Calculated properties

Al2InGa2P3As2(010) surface (Cm), 4.0 Å film by DFT-PBE => ionization energy 5.57 eV
In5NP2As2(11-20) surface (R3m), 8.3 Å film by DFT-PBE => ionization energy 5.14 eV